First-principles data

- Pt3Ga2GeSi3 (Pmmn), (021)-oriented surface: r2SCAN surface energy 1.1 J/m2
- Ta4Se9 (R3m): r2SCAN+D4 volume 26 Å³/atom
- Y2GeS4 (Fd-3m): r2SCAN+rVV10 formation energy -1.7 eV/atom
- Sc23TaSe24S24 (P1): r2SCAN volume 21 Å³/atom